First-principles data

DFT-HSE06 run on MgRu2Al3(110) surface [P4/mmm, #123], 8.7 Å film finished: calculated VBM–CBM gap = 0.00 eV
PET-OMat-S (machine-learned potential) run on AgGaS2(100) surface [Pmn21, #31], 5.8 Å film finished: surface formation energy = 0.20 J/m²
BEEF-vdW run on Ba2Sc2Cu2Te3Se3 [Cm] (remark: doubtful: it includes the strain energy of another functional's geometry) finished: heat of formation = -1.32 eV atom⁻¹
DFT-PBEsol run on Sc6GaN7 [I4/mmm, #139] finished: B0 = 212 GPa
PET-OMat-S (machine-learned potential) run on Ni2SnSb [Pbcm] finished: B0 = 113 GPa
r2SCAN+D3(BJ)-ATM run on Mg4VO5(001) surface [I4/m, #87], 4.2 Å film (remark: not the ground state) finished: ionization potential (IP) = 1.90 eV
MACE-MPA-0 (machine-learned potential) run on La4Pd3PtSi4 [C2, #5] finished: Voigt–Reuss–Hill shear modulus = 24.98 GPa, E_VRH = 67.75 GPa, highest Γ-point phonon frequency of the simulation cell = 282.6 cm^-1, ΔE_mix vs. I41md LaPdSi and I41md LaPtSi = -0.779 meV per atom, Poisson's ratio (Voigt–Reuss–Hill average) = 0.356, vL (polycrystal) = 3.934 km s⁻¹
vdW-DF-cx run on Ca2MgAu3Al4 [C222, #21] finished: density of states within about 0.4 eV of the Fermi energy = 0.496 states/eV per atom
PBEsol+DMFT run on HfPdGe [Cmc21, #36] finished: maximum long-time d-shell magnetic moment in the paramagnetic phase = 0.012 μB, largest instantaneous d-shell magnetic moment = 0.812 μB, mass enhancement m*/m = 1.009
DFT-PBEsol run on ordered Hf0.5Ti0.5N(100) surface [C2/m, #12], 13.9 Å film finished: density of states within about 0.2 eV of the Fermi energy = 0.438 states/eV per atom
r2SCAN+rVV10 run on Sc2PdCuAl4 [Amm2, #38] finished: heat of formation = -0.66 eV atom⁻¹
optB88-vdW run on TaMoS4 [P1, #1], neutral point defect Vac_Ta, 36-atom cell, from the pure elements (remark: doubtful: it includes the strain energy of another functional's geometry) finished: defect formation enthalpy ΔHf = 6.84 eV
DFT-PBEsol run on TiCo [Pnma], (100) surface, 10.4 Å film finished: surface formation energy = 2.53 J/m²
PET-OMAD-S (machine-learned potential) run on La2TeH4 [R-3m, #166], neutral point defect Vac_Te, 49-atom cell, from the pure elements finished: defect formation enthalpy ΔHf = 2.18 eV
DFT-HSE06 run on Gd2BiO2 [I4/mmm], (100) surface, 7.7 Å film finished: calculated VBM–CBM gap = 0.00 eV
DFT-PBEsol run on RhAgCu5Ta [P4/mmm, #123] (remark: doubtful: the cells may differ in a second way, such as a distortion that only some of them made, so their differences needn't come from the stated change) finished: mass density = 11.13 g/cc, average nearest-neighbor distance = 2.597 angstrom, average distance from Ta to its 12 nearest neighbors = 2.656 angstrom
r2SCAN+SOC run on In2Au2Sn(010) surface [P21/m, #11], 4.7 Å film finished: calculated VBM–CBM gap = 0.00 eV
DFT-r2SCAN run on NaAg3Al2B2S8 [C2, #5] (remark: doubtful: the cell and its end members may not have kept one structure) finished: ΔE_mix vs. I-4 Ag2AlBS4 and I-4 Na2AlBS4 = 16.92 meV per atom
HISS run on ordered CsBr0.6I0.4 [C2/m, #12], neutral point defect F_i, 30-atom cell (remark: doubtful: the k-mesh, or the interpolation on it, may be too coarse) finished: calculated widest DOS gap near the Fermi level EF = 5.170 eV
HISS run on La4Pd2Ag5(100) surface [P2/m, #10], 22.1 Å film (remark: doubtful: it includes the strain energy of another functional's geometry) finished: surface formation energy = 0.84 J/m²
HISS run on HfTi2C2N [I4mm, #107], neutral point defect Vac_C (next to 4 Hf and 2 Ti), 30-atom cell finished: density of states within about 0.4 eV of the Fermi energy = 0.203 states/eV per atom
MACE-MPA-0+D3(BJ) (machine-learned potential) run on ordered Sc0.375Ga0.625N [I-4m2, #119] finished: polycrystalline shear wave velocity = 3.435 km s⁻¹, Debye temperature from elastic constants = 494.8 K
PBEsol+DMFT run on Fe4Pt3Ni9 [Cmmm, #65], neutral point defect Vac_Pt (site 1 of 2), 32-atom cell finished: maximum long-time d-shell magnetic moment in the paramagnetic phase = 2.757 μB, largest instantaneous d-shell magnetic moment = 2.916 μB
HISS run on CaMnSb2 [P4/nmm], (100) surface, 6.4 Å film (remark: not the ground state) finished: density of states within about 0.2 eV of the Fermi energy = 0.428 states/eV per atom, degree of spin polarisation around EF = 31.12 %, maximum spin magnetic moment on a single atom = 3.862 μB
vdW-DF2 run on MgGa [P-6m2], (11-20) surface, 6.3 Å film finished: vacuum work function = 3.76 eV
EAM (force field) run on NiCu2Al(100) surface [I-4m2, #119], 9.1 Å film finished: surface formation energy = 1.48 J/m²
r2SCAN+SOC run on Ca2Ag3AlSn4 [C222, #21], point defect Pb_Sn (site 3 of 3), 1 in 12 finished: density of states within about 0.4 eV of the Fermi energy = 0.209 states/eV per atom
r2SCAN+SOC run on ScHfAg(001) surface [Pnma, #62], 6.0 Å film finished: surface formation energy = 2.19 J/m²
DFT-PBEsol run on Ca2AuN [Cmcm], (110) surface, 10.3 Å film finished: surface formation energy = 1.09 J/m²
DFT-r2SCAN run on rock-salt NpSb finished: net magnetic moment μ = 1.99 μB/atom
DFT-HSE06 run on MgZrSb, (001)-cut slab, about 7 Å thick (on the ordered crystal's own axes) finished: density of states within about 0.2 eV of the Fermi energy = 0.429 states/eV per atom
mBEEF run on Cs2NaLi3As2 [Pm] finished: calculated widest DOS gap near the Fermi level EF = 1.240 eV, calculated energy gap between occupied and unoccupied states = 1.240 eV